r2SCAN with spin–orbit coupling run on intermetallic CaCdSn in #189, positive charge carriers (holes) (remark: The undoped crystal's own electrons and holes change the coefficient by 10 μV/K or more up to 10²⁰ per cm³ at 300 K, up to 10²⁰ at 600 K and up to 10²⁰ at 900 K, and the second set's often at heavier doping and lower temperature too. Those values, of which some even have their sign reversed, hang on the overlap, and on giving electrons and holes the same relaxation time. r2SCAN can close a real gap. HSE06 gives these bands no gap) finished: highest power factor normalised by the relaxation time at 300 K = 2.3 ×10¹⁰ W/(m K² s), highest power factor normalised by the relaxation time at 600 K = 8.7 ×10¹⁰ W/(m K² s), highest power factor normalised by the relaxation time at 900 K = 16 ×10¹⁰ W/(m K² s)